Computed values

RPBE ΔSCF on r²SCAN+rVV10 geometries predicts that a surface Ta atom (bonded to 4 N, and to N of the adsorbate; 0.6 Å below the adsorbate-free surface's top heavy atom) beside reacted trisilylamine (split into SiH2 (on N and Ta), 3 × H (on Ta) and H4NSi2 (on N and Ta)) on structurally distorted (100)-oriented cubic TaN with a bare surface (surface concentration Γ = 0.65 nm⁻²) (remark: its lab check passed, but had no case like this; the thin slab distorts; the surface is metastable, as it has a lower form; the slab is probably too thin, so it may be 0.4 eV off; other products may be lower) has a core-level Ta 4f7/2 binding-energy shift (relative to the substrate's own line) of -0.44 eV.